Simulation summary

At the SevenNet-0 (machine-learned potential) level, Au2 Bi1 Cu1 Se4 [I-42m] (remark: doubtful: the cell and its end members may not have kept one structure) shows a ΔE_mix vs. I-42m Cu3BiSe4 and I-42m Au3BiSe4 of -9.657 meV per atom.